Computed values

At the optPBE-vdW level, Zr2ZnO (space group Cmcm) shows a DOS within ~0.4 eV of EF of 0.553 states/eV per atom.
According to DFT (LDA), Mg2PtAg3O6 (space group C2/m) has a DOS within ~0.4 eV of EF of 0.478 states/eV per atom.
At the DFT (r2SCAN) level, Sc4RhPd2In (space group R-3m) shows a unit-cell edge length a of 4.730 Å and a lattice parameter c of 23.12 Å.
According to DFT (r2SCAN), the (1 1 0) Co3Cu2Al8 surface (space group Cmmm) (19.6 Å thick) has a surface energy per unit area of 1.5 J/m^2.
At the DFT (PBEsol) level, the (0 0 1) surface plane of barite (BaSO4) (7.1 Å thick) shows an ionization potential of 6.8 eV.
At the DFT (r2SCAN) level, the Hf_{Co}[0] defect in HfTiMoCo (space group F-43m) (32-atom supercell) shows a mean radial displacement of the defect's first coordination shell (positive outward) of 0.113 Å and a maximum atomic displacement in the host lattice of 0.117 Å.
At the hybrid DFT (HSE06) level, the (111) surface of Cs2CeI6 (space group Fm-3m) (13.6 Å film) shows an ionization potential of 6.4 eV.
At the BLYP level, the v_{Ni}[0] defect (site 3 of 3) in Fe4Pt3Ni5 (space group Pm) (24-atom supercell) shows a DOS within ~0.4 eV of EF of 0.973 states/eV per atom, a spin polarization P close to the Fermi level of -50.59 %, a net spin magnetisation per cell of 30.78 μB and a largest single-site spin moment (m_max) of 2.834 μB.